hybrid DFT (HSE06) predicts that monoclinic Zn2WCu12 in C2/m, monoclinic has a density of states within about 0.4 eV of the Fermi level of 0.243 states/eV per atom, a spin polarisation near the Fermi level of -2.94 % and a largest spin moment on one atom of 1.418 μB. DFT (PBEsol) gives orthorhombic FeB4 a density of states within about 0.4 eV of the Fermi level of 0.356 states/eV per atom. hybrid DFT (HSE06) gives Mg3Y3Au2Ag in P-62m a density of states within about 0.4 eV of the Fermi level of 0.656 states/eV per atom. OFR2 gives cubic NbPdCu4 in F-43m, cubic a density of states within about 0.4 eV of the Fermi level of 0.539 states/eV per atom. HSE12s gives a neutral cobalt-on-nitrogen antisite in tetragonal Y2CoNiB2N2 in P-4m2, tetragonal (32-atom cell) a density of states within about 0.4 eV of the Fermi level of 0.264 states/eV per atom. DFT (PBEsol) predicts that neutral hydrogen at an interstitial site in monoclinic Ta3Nb5As3P5 in Cm, monoclinic (32-atom cell) has a density of states within about 0.4 eV of the Fermi level of 0.260 states/eV per atom. DFT (r2SCAN) gives orthorhombic IrAl3 in Cmcm, orthorhombic a density of states within about 0.4 eV of the Fermi level of 0.190 states/eV per atom. vdW-DF gives a neutral aluminum vacancy defect (5-fold site) in tetragonal LaAg2Al2 in P4/nmm, tetragonal (40-atom cell) a density of states within about 0.4 eV of the Fermi level of 0.634 states/eV per atom. r²SCAN+SOC predicts that substitutional tellurium on the selenium site (2-fold site) in a sheet of WSnS2Se2 (25% Te) has a density of states within about 0.4 eV of the Fermi level of 0.380 states/eV per atom. DFT-LDA gives a nanosheet of Nb2Pt2SeS3Te4 a density of states within about 0.4 eV of the Fermi level of 0.485 states/eV per atom and an energy of mixing from NbPtSe2Te2 and NbPtS2Te2 as such sheets of 1.408 meV/atom. OFR2 gives substitutional aluminum on the germanium site (site 1 of 2) in tetragonal Y8Ge5Sn in I-4, tetragonal (20% Al) a density of states within about 0.4 eV of the Fermi level of 0.503 states/eV per atom. DFT (PBEsol) predicts that substitutional tungsten on the titanium site in cubic ScTiIrCo in F-43m, cubic (1 in 8) has a density of states within about 0.4 eV of the Fermi level of 0.739 states/eV per atom, a spin polarisation near the Fermi level of 13.57 %, a net spin moment of the cell of 8.91 μB and a largest spin moment on one atom of 1.128 μB.